compound; system; method; remark; integrated IR absorption intensity per cell, polarised along the surface normal [km/mol]
H-terminated Si(110) (apart from the reaction site); "band of the bend of SiH bonded to three Si (mixed with the wag of PH2 bonded to Si; 7 modes per cell) at the reacting site after the step PH3(g) → PH2* + H* (at two bonded surface atoms (bare Si and bare Si)), computational cell 1.3 nm² in area"; rev-vdW-DF2; "not checked against measurements; the product may have lower forms"; 5.3
amorphous SiO2 with 4.1 Si-CH3 per nm²; band of the antisymmetric deformation of CH3 bonded to Si (12 modes per cell), computational cell 1.5 nm² in area; rev-vdW-DF2; "not checked against measurements; one small patch, and a learned potential made the glass"; 9.0
β-Si3N4(0001) with 6.0 NH2/nm² and 6.0 NH/nm²; "band of the N-H stretch of hydrogen-bonded NH bonded to two Si (the lower in wavenumber of 2 such; one mode per cell) at the reacting site after the step N-H* + SiMe3Cl → N-SiMe2Cl* + CH4, computational cell 1.5 nm² in area"; DFT-PBEsol; "not checked against measurements; the product may have lower forms"; 110